Computed values

Within HSE06, Ba<sub>2</sub>SrHfTi<sub>2</sub>O<sub>9</sub> (Cmmm) (remark: doubtful: it includes the strain energy of another functional's geometry) is found to have an energy of mixing ΔE<sub>mix</sub> (reference states: Ba<sub>2</sub>SrTi<sub>3</sub>O<sub>9</sub> and Ba<sub>2</sub>SrHf<sub>3</sub>O<sub>9</sub>, both in space group Cmmm) of 9.126 meV/atom.